Simulation summary

Formula	Case	Theory	Remark	Result
β-Si3N4(0001) with 6.0 NH2 and 6.0 NH per nm²	etch step (*N)2(*NH)Ti(NH2) + HCl(g) → (*N)2(*NH)TiCl + NH3(g) (HCl replacing NH2; Ti in place of the reacting Si atom), 1.50 nm² cell	r2SCAN+rVV10	-	ZPE contribution to the overall reaction energy (reactants and products both separated) 0.11 eV
Si(110) surface with all other surface sites capped by H	reaction BCl3(g) → BCl2* + Cl* (dissociative adsorption) at two top atoms that face each other across a trough (bare Si and bare Si), 1.25 nm² cell	r2SCAN+rVV10	-	zero-point vibrational contribution to the energy of reaction, with the separated reactants as the zero of energy and the product as the final state 0.04 eV
F-covered Ge(001)-2×1	reaction H(g) + F* → HF(g) (abstraction by a radical) at a surface Ge atom, 2.56 nm² cell	r2SCAN+rVV10	-	ΔE$_{ZPE}$ of the overall reaction, from separated reactants to separated products 0.19 eV
AlN(10-10), with one OH on each top Al and one H on each top N	etch step *Al + *NH + HF(g) + HF(g) → *Al-F + *NH-H + HF(g) (HF splitting its H-F bond over Al and NH, with a second HF as the proton's relay), 0.93 nm² cell	r2SCAN+rVV10	other bonds change too; the surface is metastable, as it has a lower form	ZPE contribution to the overall reaction energy (reactants and products both separated) 0.12 eV
otherwise H-covered Si(110)	reaction I* + H* → HI(g) (recombinative desorption) at two bonded surface atoms (Si-I and Ge-H), 1.25 nm² cell	r2SCAN+rVV10	-	zero-point correction to the reaction energy to the separated products -0.10 eV
amorphous InGaZnO$_{4}$ with 6.9 × 10¹⁴ OH groups/cm²	reaction O-SnCl3* + H2O → O-SnCl2(OH)* + HCl (co-reactant's ligand exchange; following O-H* + SnCl4 → O-SnCl3* + HCl; the grafted Sn is bonded to one O and one OH of the surface), 1.16 nm² cell	r2SCAN+rVV10	one patch of a glass that a learned potential made	zero-point contribution to the reaction energy, with reactants and products each at infinite separation -0.05 eV
SrTiO$_{3}$ (amorphous)	reaction Ti-O + HF → Ti-F + H-O of one molecule with one Ti-O bond, at one 1.78 Å bond picked as typical, with the attacked Ti bonded to 4 O, and the leaving O to 1 Ti and 3 Sr at angles of 99°, 108° and 133° to the bond	r2SCAN+rVV10	a learned potential made the glass; other bonds change too; the molecule splits at another bond first; the attacked bond doesn't fully break	ZPE correction to the reaction energy (from the gas-phase molecule and pristine glass) 0.08 eV